DFT results

amorphous indium gallium oxide with an atomic In:Ga ratio of 1:5, Ga atom (bonded to 5 O; 3.66 Å from the defect) at an O vacancy (charge 0; the missing O was bonded to 3 Ga; nearest metals Ga at 1.5 Å, Ga at 1.5 Å, Ga at 3.4 Å, Ga at 3.7 Å and Ga at 3.7 Å) | HSE06 on r²SCAN geometries (remark: such values missed their lab check; a learned potential made the glass; includes a lasting rearrangement of the glass; the sign means little, as η is near 1) | ⁷¹Ga QCC (C_Q): 20.2 MHz
GaF₃ bulk [R-3c], etch reaction GaF3(s) + iPrOH(g) → GaF2(OiPr)(g) + HF(g) | RPBE//r²SCAN+rVV10 (remark: only r2SCAN+rVV10 has a lab check's verdict) | overall reaction energy per atom removed: 1.38 eV
baddeleyite-type hafnium oxide, barium-for-hafnium substitution complexed with a tungsten-for-hafnium substitution, charge -2, spin 1, about C1 symmetry, nucleus: W with 7 O at 1.94 to 2.27 Å, part of the defect and with the most spin | DD-PBE0 on HSE06 geometries (remark: transition-metal guests' couplings missed their lab check; much of the isotropic part may be the PAW potential's error; the PAW potential made test molecules' isotropic parts too large; the orbital term is left out, and may be large; the isotropic part lacks core polarization) | ¹⁸³W isotropic hyperfine coupling constant: -192 MHz
rhodium [Fm3̄m], (13 11 1̄)-oriented surface, unreconstructed, vicinal to (110) | RPBE on rescaled PBEsol geometries (remark: not checked against measurements) | γ_surf: 2.19 J m-2
an O vacancy with added 2 H near the interface of amorphous Al2O3 on β-Ga2O3(-201), 3.1 Å into the amorphous Al2O3 from interface 1 | DFT (r2SCAN) (remark: one site in one model; a lower structure may be missing; the passivant doesn't stay bonded at the defect; its depth differs with its charge; not checked against measurements) | passivation reaction energy (negative if exothermic) exchanging atoms with H2 molecules (Fermi level at mid-gap of β-Ga2O3): -1.30 eV
amorphous HfO2 on amorphous Al2O3, Al atom (bonded to 5 O at 1.80 to 2.00 Å; 2.6 Å from the defect's centre; 3.3 Å into the amorphous Al2O3 from the interface) at an O vacancy (charge +2; 3.1 Å into the amorphous Al2O3 from the interface) in a stack | r²SCAN ΔSCF on HSE06 geometries (remark: atoms' shifts narrowly missed their lab check; one small model of the interface; atoms move off their sites; the defect has rebonded away from its first site; the frozen core made Al's shifts 12% off in test molecules) | Al 2p core-level shift (CLS) referenced to the same atom in the defect-free cell: 1.23 eV
near-interface Si dangling bond backed by three C, SiO₂ on the polar faces of 4H-SiC, model 3, 0.6 Å into the 4H-SiC from interface 1, the Si face, (0001), of 4H-SiC against SiO2, total charge 0, reaction: Si• + H2O → Si-OH + H | RPBE (remark: one path at one site in one model; the released atom ends up bonded, not free; not checked against measurements) | IS energy referenced to the separated reactants, neutral dangling bond and gas-phase H₂O: 0.27 eV | energy change from the isolated neutral dangling bond and gaseous H₂O to the final state: -1.66 eV
4-atom In cluster on CH₃-terminated Si(111), with one CH₃ per top-layer Si atom, unreacted with the surface | HSE06+D3(BJ)//r²SCAN+rVV10 (remark: the same calculation in r2SCAN+rVV10 missed its lab check) | E(heaped or upright) − E(flat-lying): 0.33 eV